Compound  Theory  Remark  Result
Sn (100)/TaO₂ (101) junction, fit 3  r2SCAN+rVV10  -  work of separation 1.14 J/m²; shortest distance across 2.92 Å; contact potential 0.892 eV
Ag (100)/Ba₂ZrO₄ (001) junction  r2SCAN+rVV10  this method failed a lab check: work of separation  work of separation 0.736 J/m²
Pt (111) coating on KCl (001)  r2SCAN+rVV10  this method failed a lab check: a work of adhesion's change between two substrates  work of separation 0.510 J/m²; work of adhesion (at most twice the metal's surface energy) 0.510 J/m²; contact angle 139 degrees
Mg₂SiO₄ (100)/SnO₂ (101) junction  r2SCAN+rVV10  -  work of separation 1.95 J/m²; shortest distance across 1.97 Å; interface dipole -2.79 eV